DFT results

crystal	symmetry	case	theory	remark	result
wurtzite AlN	P63mc	Li on Al's site next to S on N's site, charge +2, spin 3/2, about C3v symmetry, nucleus: Al with 4 N at 1.87 to 1.89 Å, 1.89 Å from the atom with the most spin, mean of 6 alike	r²SCAN on HSE06 geometries	the ground state is unsure; the sign means little, as η is near 1	quadrupole coupling eQVzz/h of ²⁷Al -3.35 MHz
θ-Al2O3	-	pair made of the Al vacancy and N replacing O, charge +3, spin 1/2, on the Al site with 4 O at a mean 1.77 Å and the O site with 3 Al at a mean 1.83 Å, about Cs symmetry, nucleus: Al with 6 O at 1.82 to 2.17 Å, 3.08 Å from the atom with the most spin	DD-PBE0 on HSE06 geometries	-	quadrupole coupling eQVzz/h of ²⁷Al 4.67 MHz; net spin on the atom (in its Voronoi cell) 0.003 electrons